Computed values

tetragonal GaBP2 (P-4m2), at 8 GPa
functional: PBEsol
volume: 14.6 Å³/atom

tetragonal Sr3PbTe4 (P4/mmm)
functional: LDA
volume: 34.2 Å³/atom

monoclinic Ca2Mg3Pd2 (C2/m), +1% biaxial strain in the (001) plane
functional: r2SCAN
lowest optical phonon at the zone centre (negative if imaginary): 75.60 cm⁻¹

cubic Sr2AuSb (Fm-3m)
functional: r2SCAN
lattice constant a: 7.888 Å
density: 6.684 g/cm³
mean distance to the nearest neighbour: 3.416 Å
shortest distance from Au to another atom: 3.416 Å

hexagonal Mg3Sc3Cu2 (P-62m)
functional: PET-OMat-S (machine-learned potential)
bulk modulus: 59 GPa

orthorhombic La4CS2 (Cmmm)
functional: r²SCAN+SOC
volume: 28.0 Å³/atom

trigonal Ru2Al2Ge (P-3m1)
functional: HSE06
lowest optical phonon at the zone centre (negative if imaginary): 98.46 cm⁻¹

tetragonal CsMg4P2As (P4/mmm)
functional: r2SCAN
lattice constant a: 4.406 Å
lattice constant c: 10.66 Å
density: 2.943 g/cm³
mean distance to the nearest neighbour: 2.732 Å

TiPtCuAl (F-43m)
functional: BLYP
energy of formation: -0.75 eV/atom

triclinic KAgZnSeS (P-1)
functional: PET-MAD-S 1.6 (machine-learned potential)
lowest optical phonon at the zone centre (negative if imaginary): 37.42 cm⁻¹

orthorhombic Zn3STe2 (Cmc21)
functional: SG4
energy of formation: -0.46 eV/atom

trigonal Bi2O2S (P-3m1)
functional: PBEsol
volume: 18.2 Å³/atom

trigonal Zr3S5Te (P3m1)
functional: r²SCAN+D3(BJ)
density of states within about 0.2 eV of the Fermi level: 0.199 states/eV per atom

monoclinic ordered Mg0.25Zn0.25Cd0.5S0.25Te0.75 (Pm)
functional: PBEsol
energy of formation: -0.55 eV/atom

CsRbHCl (R3m), +1.6% biaxial strain in the (0001) plane, other dimensions held
functional: LDA (VWN)
computed smallest direct gap: 3.128 eV

monoclinic Sn2PtS6 (C2/m)
functional: r²SCAN+rVV10
lowest optical phonon at the zone centre (negative if imaginary): 66.80 cm⁻¹